Calculated properties

platinum diselenide (0001) [P-3m1]/lead selenide (100) [Fm-3m] interface
functional: r²SCAN+rVV10 with HSE06 band edges
remark: this method failed a lab check: a barrier's change between two metals on one substrate
electron barrier: 0.16 eV
hole barrier: -0.01 eV

TiVMnCo (space group P4mm)
functional: r²SCAN+SOC
magnetic anisotropy constant: -0.12 MJ/m³
magnetic anisotropy energy: -0.019 meV per magnetic atom

YCu2Cl6 (space group P-1)
functional: r²SCAN+U+rVV10
computed band gap: 0.7 eV

Ti3CoN (space group Cmcm, No. 63)
functional: r²SCAN+SOC
orbital moments (spins along a, Co): 0.031 μB
orbital moments (spins along b, Co): 0.032 μB

Rb2IrH7 (space group C2/c, No. 15)
functional: DFT-r2SCAN
field gradient Vzz (Ir): -16.8 ×10²¹ V/m²
field gradient's asymmetry (Ir): 0.30

Zn2Te3O8 (space group C2/c, No. 15), C_O, 8f site at (0.24, 0.52, 0.46)
functional: r²SCAN with HSE06 band edges
transition level above valence band (0/-2): 2.58 eV
transition level below conduction band (0/-2): 2.17 eV

Ti2Pd2Au (space group Cmcm, No. 63), Au-197 Moessbauer spectrometry
functional: DFT-r2SCAN
quadrupole splitting (Au): -1.52 mm/s
field gradient Vzz (Au): -14.3 ×10²¹ V/m²
field gradient's asymmetry (Au): 0.10

Hf6IrSn (space group R-3)
functional: DFT-r2SCAN
field gradient Vzz (Hf): -16.3 ×10²¹ V/m²
field gradient's asymmetry (Hf): 0.65
quadrupole coupling size (Hf): 1327 MHz
highest NQR line (Hf): 272 MHz
field gradient Vzz (Ir): -11.7 ×10²¹ V/m²
field gradient's asymmetry (Ir): 0.00

InAlAs2 channel with an amorphous Al0.9Ga0.1O1.5 dielectric
functional: DFT-r2SCAN
remark: a learned potential made the glass; this method failed its lab check
insulator density: 3.172 g/cm³
insulator's optical permittivity: 2.747

Y12Co6In (space group Im-3, No. 204)
functional: DFT-r2SCAN
magnon bandwidth: 371 meV

Ba2ZrTaS6 (space group P21/c, No. 14), conduction-band electrons
functional: HSE06+SOC
Seebeck coefficient at 300 K (doping 1e+20 per cm³): -8 μV/K

V5W4Pd (space group P4/mmm)
functional: DFT-r2SCAN
Curie temperature: 116 K

Mg8B5N10I (space group Imma, No. 74), C_N, crystallographic position 16j, x/a = 0.14, y/b = 0.12, z/c = 0.1
functional: r²SCAN with HSE06 band edges
unpaired electrons (charge +1): 2

Ca3PtGa3Si2 (space group P-62m, No. 189)
functional: DFT-r2SCAN
field gradient Vzz (Pt): 1.76 ×10²¹ V/m²
field gradient's asymmetry (Pt): 0.00

CaTi2O5 (space group Pbam, No. 55), Ca_i, in the growth limit that most favours this defect
functional: r²SCAN with HSE06 band edges
remark: further charges may be stable
formation energy with Fermi level in mid gap: 0.50 eV

zinc phosphide (101) [P42/nmc] covered by nickel antimonide (0001) [P63/mmc]
functional: r²SCAN+rVV10
remark: this method failed a lab check: work of separation
work of separation: 1.75 J/m²